According to PBEsol on r²SCAN+rVV10 geometries, substitutional silicon at the Hf site in the 180° polarization domain wall lying on (010) in Pca2_1 HfO₂ (tetragonal pattern conserved, polar layers in registry, ε_biax = +1% perpendicular to the polar axis, q = 0, defect at (0, 0, 0) in fractional coordinates of the non-polar parent cell, 53 Å² of wall per defect, O remains in its cation tetrahedron during motion) (remark: not checked against measurements; the wall slides freely from some places) has an Ea for domain-wall motion past the defect (overall, easy direction) of 1.069 eV and an overall energy barrier for the domain wall to pass the defect, harder direction of 1.070 eV. According to HSE06 on r²SCAN+rVV10 geometries, Mg substituting for Al paired with an N vacancy at the 180° domain wall on (112̄0) in wurtzite AlN (armchair inversion domain wall kept flat as it moves, net defect charge +2, positions (0.333, 0.667, 0) and (-0.333, 0.333, 0) in the non-polar parent unit cell, 107 Å² of wall per defect pair) (remark: not checked against measurements; uncorrected for its images' field, which can attract the wall) has an Ea for domain-wall motion past the defect (overall, easy direction) of 2.312 eV and an overall energy barrier for the domain wall to pass the defect, harder direction of 2.547 eV. At the r²SCAN+rVV10 level, substitutional Sr on the Hf site with a paired O vacancy at the 180° domain boundary on the (100) plane in polar Pca2₁ Hf₀.₅Zr₀.₅O₂ (tetragonal pattern reversed, polar layers in register, cations ordered in planes alternating along c, charge 0, defect at (0, 0, 0) and (0.25, -0.25, 0.25) of the non-polar parent cell, 3-fold O site, one defect per 51 Å² of wall, wall moving with O crossing the cation plane) (remark: not checked against measurements; the wall slides freely from some places; a well on the path isn't counted) shows an Ea for domain-wall motion past the defect (overall, easy direction) of 1.356 eV and an overall energy barrier for the domain wall to pass the defect, harder direction of 1.360 eV. At the LDA on r²SCAN+rVV10 geometries level, a vacant O site at the 180° domain wall lying in the (010) plane of the polar o-phase (Pca2₁) of Hf₀.₅Zr₀.₅O₂ (with the tetragonal pattern kept and the polar layers in register, cations ordered in planes that alternate along c, at -1% biaxial strain across the polar axis, charge 0, defect at (0.25, 0.75, 0.25) of the non-polar parent's cell, 3-fold O site, one defect per 53 Å² of wall, wall moving with oxygen staying in its cation tetrahedron) (remark: not checked against measurements; the wall slides freely from some places) shows an Ea for domain-wall motion past the defect (overall, easy direction) of 0.214 eV and an overall energy barrier for the domain wall to pass the defect, harder direction of 0.217 eV.